Compound; Case; Method; Remark; E_vac − E_CBM [eV]
molybdenum trisulfide; two-dimensional (2D) nanosheet, uniaxial strain εxx = +0.75%, x ∥ shortest lattice vector; hybrid DFT (HSE06); doubtful: the cells may differ in a second way, such as a distortion that only some of them made, so their differences needn't come from the stated change; 5.14
WSSe; two-dimensional (2D) nanosheet, uniaxially strained in-plane by +3%, normal to a shortest lattice vector, remaining dimensions unchanged; RPBE; -; 3.71
Ga2BiSb3Te9; two-dimensional (2D) nanosheet; DFT-PBEsol; doubtful; 4.76
ordered Sn0.5Ge0.5S2; two-dimensional (2D) nanosheet, in the SnGeSe4 lattice; HSE06+D3(BJ); -; 5.67
ordered InTe0.5Se0.5; two-dimensional (2D) nanosheet, biaxial in-plane strain ε = +2%; hybrid DFT (HSE06); -; 3.65
BiSbTe3; two-dimensional (2D) nanosheet; DFT (r2SCAN); -; 4.38
ordered WSe0.5S1.5; two-dimensional (2D) nanosheet; DFT-PBEsol; doubtful; 3.40
germanium monoxide; two-dimensional (2D) nanosheet; WC; -; 3.48
ordered W0.5Mo0.5Te2; two-dimensional (2D) nanosheet, ε = +6% along the shortest lattice translation, zero transverse strain; DFT-PBE; -; 4.11
CdZnCl4; sheet, +3.6% biaxial strain in its plane; DFT (LDA); -; 4.23
ordered W0.5Mo0.5Se2; two-dimensional (2D) nanosheet; HSE06@PBE; -; 3.28
In3GaSe3S; two-dimensional (2D) nanosheet, biaxial in-plane strain ε = -0.75%; MS2; doubtful; 4.29